First-principles data

Q: What does PBEsol on HSE06 geometries give for the Ge-F pair (Ge_La–F_O) in hexagonal La₂O₃ (space group P3̄m1) (charge -1, spin 1/2, on the O site with 4 La at a mean 2.39 Å, about C1 symmetry, nucleus: Ge with 2 O at 1.93 to 1.99 Å and 1 La at 3.24 Å, part of the defect and with the most spin) (remark: this charge is never the stable one; the isotropic part lacks core polarization)?
A: The ⁷³Ge Fermi contact hyperfine interaction is 27.8 MHz and the anisotropic ⁷³Ge hyperfine coupling constant b (A∥ = a + 2b) is -22.7 MHz.

Task: estimate the PBEsol on HSE06 geometries result for substitutional Co (Co_Ge) in Ge (at the measured lattice, charge -1, spin 1, about C3v symmetry, nucleus: Ge with 4 Ge at 2.44 to 2.46 Å, 3.99 Å from the atom with the most spin, mean of 3 alike) (remark: a mean over unlike nuclei or directions; sensitive to the k-mesh; the isotropic part lacks core polarization).
Answer: ⁷³Ge Fermi contact hyperfine interaction -0.97 MHz and anisotropic ⁷³Ge hyperfine coupling constant b (A∥ = a + 2b) 0.09 MHz

Q: What does HSE06 give for the Ge-B pair (Ge_C–B_C) in cubic diamond (C) (charge 0, spin 1/2, about C3v symmetry, nucleus: Ge with 3 C at 1.78 Å and 1 B at 1.86 Å, part of the defect, 1.86 Å from the atom with the most spin) (remark: the isotropic part lacks core polarization)?
A: The ⁷³Ge Fermi contact hyperfine interaction is -55.1 MHz and the anisotropic ⁷³Ge hyperfine coupling constant b (A∥ = a + 2b) is -23.7 MHz.

Q: What does r2SCAN on HSE06 geometries give for W replacing Si (W_Si) in zinc-blende Si₀.₅Ge₀.₅ (an ordered alloy, charge 0, spin 1, about Td symmetry, nucleus: Ge with 3 Si at 2.40 Å and 1 W at 2.49 Å, 2.49 Å from the atom with the most spin, mean of 4 alike) (remark: the isotropic part lacks core polarization)?
A: The ⁷³Ge Fermi contact hyperfine interaction is 12.3 MHz and the anisotropic ⁷³Ge hyperfine coupling constant b (A∥ = a + 2b) is 0.62 MHz.

Task: estimate the PBEsol on HSE06 geometries result for W replacing Ge (W_Ge) in rutile GeO₂ (charge +1, spin 1/2, about D2h symmetry, nucleus: Ge with 6 O at 1.87 to 1.94 Å, 3.47 Å from the atom with the most spin, mean of 4 alike) (remark: the isotropic part lacks core polarization).
Answer: ⁷³Ge Fermi contact hyperfine interaction -14.1 MHz and anisotropic ⁷³Ge hyperfine coupling constant b (A∥ = a + 2b) -0.43 MHz

Q: What does HSE06 give for the N-Ge pair (N_O–Ge_Al) in α-Al₂O₃ (charge -1, spin 1/2, about C1 symmetry, nucleus: Ge with 1 N at 1.79 Å and 4 O at 1.98 to 2.21 Å, part of the defect and with the most spin) (remark: this charge is never the stable one; the isotropic part lacks core polarization)?
A: The ⁷³Ge Fermi contact hyperfine interaction is -1298 MHz and the anisotropic ⁷³Ge hyperfine coupling constant b (A∥ = a + 2b) is -11.8 MHz.